{"compound": "Y6AuS5", "space_group": "C2/m", "method": "r2SCAN meta-GGA", "mean atoms-in-molecules (AIM) charge on Y [e]": 1.76, "mean atoms-in-molecules (AIM) charge on Au [e]": -2.28, "mean atoms-in-molecules (AIM) charge on S [e]": -1.66}
{"compound": "lithium yttrium platinum germanide (LiYPtGe₂)", "space_group": "I4̄m2", "method": "r2SCAN meta-GGA", "formation energy from the elements [eV atom⁻¹]": -0.89}
{"compound": "Y4AgSeS2", "space_group": "P2/m", "method": "r2SCAN meta-GGA", "remark": "metallic, and in good metals electrons carry most of the heat", "B/G": 2.25, "longitudinal acoustic velocity [km/s]": 4.87, "speed of sound (transverse waves) [km/s]": 2.57, "Debye sound velocity vD [km/s]": 2.88, "Debye temperature θD [K]": 301, "minimum phonon thermal conductivity [W/(m K)]": 0.69}
{"compound": "PuCeH₂Cl₄", "space_group": "P6̄m2", "method": "HSE06 hybrid DFT", "calculated minimum direct band gap [eV]": 3.45}
{"compound": "Pa₂N₃H", "space_group": "C2/m", "method": "r2SCAN meta-GGA", "mean atoms-in-molecules (AIM) charge on Pa [e]": 2.59, "mean atoms-in-molecules (AIM) charge on N [e]": -1.53, "mean atoms-in-molecules (AIM) charge on H [e]": -0.58}
{"compound": "intermetallic MgCo₆Ga₆", "space_group": "Immm", "method": "r2SCAN meta-GGA", "calculated E_gap [eV]": 0.00}
{"compound": "palladium indium sulfide (Pd₇InS₂)", "space_group": "I4/mmm", "method": "r2SCAN meta-GGA", "rigidity modulus [GPa]": 34.6, "Young's modulus of elasticity [GPa]": 96.2, "Poisson ratio (ν)": 0.39, "D_calc [g cm⁻³]": 9.64, "modulus of hydrostatic compression [GPa]": 148, "universal anisotropic index": 0.16}
{"compound": "Sr2N2F", "space_group": "C2/c", "method": "r2SCAN meta-GGA", "formation energy from the elements [eV atom⁻¹]": -1.68}